formula & symmetry & expt. & method & result \\
\hline
TlIO$_{3}$ & #160 & - & HSE06 hybrid DFT & theoretical minimum direct band gap 3.80 eV \\
AsTeCl & P3m1 & - & r2SCAN+D4 & theoretical minimum direct band gap 1.35 eV \\
MgCaSr$_{2}$Si$_{2}$ & #49 & - & HSE06 hybrid DFT & theoretical minimum direct band gap 0.88 eV \\
InCuLa$_{2}$S$_{5}$ & #36 & - & DFT (PBE) & theoretical minimum direct band gap 0.25 eV \\
TaAgRb$_{2}$S$_{4}$ & #70 & - & HSE06 hybrid DFT & theoretical minimum direct band gap 3.55 eV; volumetric mass density 3.91 g/cm³ \\
SnCdLi$_{2}$S$_{4}$ & #121 & SnCdLi2S4 (orthorhombic, Pmn21): band gap = 3.26 eV & r2SCAN meta-GGA & theoretical minimum direct band gap 2.35 eV \\
NaCa3S2Br3 & P3m1 & - & r2SCAN+rVV10 & theoretical minimum direct band gap 2.40 eV \\
CoYB$_{2}$ & #62 & - & r2SCAN meta-GGA & theoretical minimum direct band gap 0.18 eV \\
BaTiSe2S & Cmc21 & - & HSE06 hybrid DFT & theoretical minimum direct band gap 0.29 eV \\
Pb$_{3}$I$_{5}$Cl & #2 & - & DFT (PBE) & theoretical minimum direct band gap 2.62 eV \\
TaLuPbSrO$_{6}$ & #146 & - & HSE06 hybrid DFT & theoretical minimum direct band gap 4.35 eV \\
Ni$_{2}$Li$_{5}$H$_{13}$ & #156 & - & r2SCAN meta-GGA & theoretical minimum direct band gap 2.35 eV \\
InSeI & #160 & - & HSE06 hybrid DFT & theoretical minimum direct band gap 1.07 eV \\
OsAgF$_{6}$ & #132 & - & r2SCAN meta-GGA & theoretical minimum direct band gap 2.03 eV \\
RhCoLi$_{2}$S$_{4}$ & #15 & - & HSE06 hybrid DFT & theoretical minimum direct band gap 2.09 eV \\
Rb$_{2}$GeBr$_{6}$ & #164 & - & HSE06 hybrid DFT & theoretical minimum direct band gap 1.75 eV \\
Li6MgF8 & Fm-3m & - & HSE06 hybrid DFT & theoretical minimum direct band gap 10.96 eV \\
CuCa$_{2}$O$_{2}$F$_{2}$ & #139 & - & r2SCANh & theoretical minimum direct band gap 2.76 eV; volumetric mass density 4.10 g/cm³ \\
MoCaN$_{2}$ & #186 & - & HSE06 hybrid DFT & theoretical minimum direct band gap 1.67 eV \\
CrCs$_{3}$F$_{5}$ & #123 & - & r2SCAN+U & theoretical minimum direct band gap 2.31 eV \\
WTeSe & #6 & - & HSE06 hybrid DFT & theoretical minimum direct band gap 1.68 eV \\
OsSbAs & #19 & - & HSE06 hybrid DFT & theoretical minimum direct band gap 1.47 eV \\
Al$_{3}$BiYSe$_{5}$ & #162 & - & HSE06 hybrid DFT & theoretical minimum direct band gap 1.47 eV \\
Hf$_{2}$SrBaO$_{6}$ & #26 & - & HSE06 hybrid DFT & theoretical minimum direct band gap 5.44 eV \\